Calculated properties

a (100)-oriented GaPRu2 surface [P21] (thickness t = 14.1 Å) was studied in GGA-PBEsol, where its mean distance to the nearest neighbour equals 2.327 Å, its distance between the film's outermost nuclei equals 13.31 Å and its shortest distance between two atoms equals 2.230 Å.
Within r²SCAN, the (110) surface of zinc-blende CuCl [F-43m] (5.6 Å film) is found to have a mean distance to the nearest neighbour of 2.252 Å, a distance between the film's outermost nuclei of 4.300 Å and a shortest distance between two atoms of 2.225 Å.
a (11-20)-oriented AgCoSb2Y2 surface [R3m] (thickness t = 4.6 Å) was studied in GGA-PBEsol, where its mean distance to the nearest neighbour equals 2.589 Å, its distance between the film's outermost nuclei equals 3.019 Å and its shortest distance between two atoms equals 2.393 Å.
A free-standing 2D crystal of ordered InSe0.5S0.5 [R3m] (thickness of 2 layers) was studied in PBE+D3(BJ), where its mean distance to the nearest neighbour equals 2.598 Å, its height between the outermost atoms equals 13.48 Å and its mean spacing of the layers equals 8.206 Å.
a (110)-oriented germanium diselenide surface [I-42d] (thickness t = 12.8 Å) was studied in GGA-PBE, where its mean distance to the nearest neighbour equals 2.346 Å, its distance between the film's outermost nuclei equals 12.93 Å and its shortest distance between two atoms equals 2.179 Å.
a (010)-oriented FePTa surface [Pnma] (thickness t = 7.1 Å) was studied in DFT-LDA (remark: doubtful), where its mean distance to the nearest neighbour equals 2.297 Å, its distance between the film's outermost nuclei equals 5.546 Å and its shortest distance between two atoms equals 2.153 Å.
The (010) surface of thenardite (sodium sulphate) [Fddd] (thickness t = 4.8 Å) was studied in DFT-LDA, where its mean distance to the nearest neighbour equals 1.711 Å, its distance between the film's outermost nuclei equals 4.055 Å and its shortest distance between two atoms equals 1.473 Å.
a (100)-oriented ordered Cd0.5Hg0.5S surface [Pmn21] (thickness t = 12.7 Å) was studied in r²SCAN, where its mean distance to the nearest neighbour equals 2.495 Å, its distance between the film's outermost nuclei equals 10.70 Å and its shortest distance between two atoms equals 2.393 Å.
a (11-20)-oriented C2NbTi surface [R-3m] (thickness t = 7.7 Å) was studied in r²SCAN, where its mean distance to the nearest neighbour equals 2.118 Å, its distance between the film's outermost nuclei equals 6.189 Å and its shortest distance between two atoms equals 2.037 Å.
Within PBE+D3(BJ), a free-standing 2D crystal of indium monotelluride [P-6m2] (thickness of 3 layers) is found to have a mean distance to the nearest neighbour of 2.815 Å, a height between the outermost atoms of 22.97 Å and a mean spacing of the layers of 8.690 Å.
a (110)-oriented B31 nickel monosilicide surface (thickness t = 4.2 Å) was studied in GGA-PBEsol, where its mean distance to the nearest neighbour equals 2.259 Å, its distance between the film's outermost nuclei equals 2.743 Å and its shortest distance between two atoms equals 2.228 Å.
Within GGA-PBE, a (10-10)-oriented aluminum nitride surface (thickness t = 13.6 Å) is found to have a mean distance to the nearest neighbour of 1.861 Å, a distance between the film's outermost nuclei of 11.66 Å and a shortest distance between two atoms of 1.775 Å.